| Compound | Case | Method | Remark | Result |
|---|---|---|---|---|
| bare AlN(101̄0) | reaction C3H8(g) → CH(CH3)2* + H* (dissociative adsorption; CH(CH3)2 goes to the Al atom and H to the N atom) at two top atoms that face each other across a trough (bare Al and bare N), calculated in a cell of 1.23 square nanometers | r2SCAN+rVV10 | charges from the smooth valence density | q_Bader of the atoms that came from the gas, at the transition state -0.22 e; total Bader charge of the atoms that came from the gas, with the products adsorbed -0.31 e |
| clean (100) facet of MgO | etch step SF4(g) → F (on 1 Mg) + SF3 (on 2 Mg and 1 O), with the surface's Mg-O parted (SF4 breaking its S-F bond), computational cell spanning 1.41 nm² in the surface plane | r2SCAN+rVV10 | charges from the smooth valence density | total Bader charge of the gas-derived atoms in the adsorbed product state -0.44 e |